{"compound": "CdCl2-type NiCl₂", "system": "two-dimensional crystal, 3L", "method": "LDA+U", "E_vac − E_VBM [eV]": 7.7}
{"compound": "(11-20)-oriented MgZnO₂ surface", "space_group": "P-6m2", "system": "7.0 Å thick layer", "method": "PBE", "E_vac − E_VBM [eV]": 4.9}
{"compound": "In4AlSb5", "space_group": "Cm", "system": "(010) surface, 6.9 Å film", "method": "vdW-DF-C09", "E_vac − E_VBM [eV]": 4.6}
{"compound": "(010)-oriented HfZrO₄ surface", "space_group": "P2₁/m", "system": "3.6 Å thick layer", "method": "HSE06@PBE", "E_vac − E_VBM [eV]": 7.4}
{"compound": "(001)-oriented scheelite-type ZrGeO₄ surface", "system": "7.9 Å thick layer", "method": "HSE06", "E_vac − E_VBM [eV]": 8.7}
{"compound": "GaTe", "system": "Te-site S in a sheet, 1 of 18 replaced", "method": "PBEsol", "E_vac − E_VBM [eV]": 5.4}
{"compound": "ScAlSb2", "space_group": "R3m", "system": "(11-20) surface, 8.9 Å film", "method": "PBE", "remark": "doubtful: the cells may differ in a second way, such as a distortion that only some of them made, so their differences needn't come from the stated change", "E_vac − E_VBM [eV]": 5.0}
{"compound": "BiSb3Te5Se", "system": "sheet", "method": "HSE06@PBE", "remark": "doubtful", "E_vac − E_VBM [eV]": 5.2}
{"compound": "Sr3GaN3", "space_group": "P63/m", "system": "(0001) surface, 10.7 Å film", "method": "PBE", "E_vac − E_VBM [eV]": 3.4}
{"compound": "AgAlCl₄", "space_group": "C2/m", "system": "two-dimensional crystal, number of layers: 1", "method": "PBE+D3", "E_vac − E_VBM [eV]": 6.4}
{"compound": "(001)-oriented YNbO₄ surface", "space_group": "P2/c", "system": "10.5 Å thick layer", "method": "r²SCAN", "E_vac − E_VBM [eV]": 7.5}
{"compound": "(11-20)-oriented MgHgSe₂ surface", "space_group": "R3m", "system": "6.4 Å thick layer", "method": "r²SCAN+D3(BJ)", "E_vac − E_VBM [eV]": 5.9}
{"compound": "(11-20)-oriented Zn₂PI surface", "space_group": "R3m", "system": "4.0 Å thick layer", "method": "PBE", "E_vac − E_VBM [eV]": 5.9}
{"compound": "SnZnSe₂", "space_group": "R3m", "system": "two-dimensional crystal, 2L", "method": "r²SCAN+D3(BJ)", "remark": "doubtful", "E_vac − E_VBM [eV]": 6.4}
{"compound": "(0001)-oriented α-Ga₂O₃ surface", "space_group": "R-3c", "system": "6.7 Å thick layer", "method": "rev-vdW-DF2", "E_vac − E_VBM [eV]": 7.2}
{"compound": "CdHg4S5", "space_group": "Imm2", "system": "(100) surface, 4.2 Å film", "method": "LDA", "E_vac − E_VBM [eV]": 5.8}
{"compound": "SiS2", "system": "(110) film, about 14 Å thick", "method": "PBE", "E_vac − E_VBM [eV]": 6.8}
{"compound": "WSeTe", "space_group": "P-3m1", "system": "two-dimensional crystal, 4L", "method": "rev-vdW-DF2", "E_vac − E_VBM [eV]": 4.4}
{"compound": "BiSbSe2Te", "system": "S substituting for Se (next to 1 Bi and 2 Sb) in a sheet, 1 in 8", "method": "PBE+D3(BJ)", "remark": "doubtful", "E_vac − E_VBM [eV]": 5.6}
{"compound": "(110)-oriented zinc-blende GaSb surface", "space_group": "F-43m", "system": "13.2 Å thick layer", "method": "LDA", "E_vac − E_VBM [eV]": 4.6, "experiment": "ionisation energy = 4.79 eV (single crystal, (110) face, 1x1 surface)"}
{"compound": "akimotoite (MgSiO3)", "space_group": "R-3", "system": "(10-11) surface, 8.0 Å film", "method": "PBE0@PBE", "E_vac − E_VBM [eV]": 7.3}
{"compound": "Sr2CaF6", "space_group": "P-3m1", "system": "(11-20) surface, 7.9 Å film", "method": "HSE06", "E_vac − E_VBM [eV]": 8.1}
{"compound": "4H-PbI₂", "space_group": "P6₃mc", "system": "two-dimensional crystal, 3L", "method": "LDA", "E_vac − E_VBM [eV]": 6.1}
{"compound": "InAlPAs", "space_group": "R3m", "system": "(11-20) surface, 4.1 Å film", "method": "PBEsol", "E_vac − E_VBM [eV]": 5.6}
{"compound": "(110)-oriented antifluorite Na₂Se surface", "system": "14.5 Å thick layer", "method": "LDA", "E_vac − E_VBM [eV]": 4.8}
{"compound": "AgGaBr₄", "space_group": "C2/m", "system": "two-dimensional crystal, 2L", "method": "LDA", "E_vac − E_VBM [eV]": 6.2}
{"compound": "(10-10)-oriented 2H-SiGe surface", "system": "H-passivated thin film, t = 10.1 Å", "method": "r²SCAN", "E_vac − E_VBM [eV]": 4.5}
{"compound": "MoSeS", "space_group": "C2/m", "system": "sheet, 2 layers", "method": "PBE+D3(BJ)", "E_vac − E_VBM [eV]": 5.2}
{"compound": "(11-20)-oriented InBP₂ surface", "space_group": "R3m", "system": "7.3 Å thick layer", "method": "PBE", "E_vac − E_VBM [eV]": 4.9}
{"compound": "(001)-oriented SiSn surface", "space_group": "Pmma", "system": "H-passivated thin film, t = 18.3 Å", "method": "HSE06", "E_vac − E_VBM [eV]": 4.5}
{"compound": "(100)-oriented Sc₂GaN₃ surface", "space_group": "Cmc2₁", "system": "16.1 Å thick layer", "method": "PBEsol", "E_vac − E_VBM [eV]": 3.0}
{"compound": "(11-20)-oriented Pb₂SSe surface", "space_group": "P3m1", "system": "10.4 Å thick layer", "method": "PBEsol", "E_vac − E_VBM [eV]": 4.5}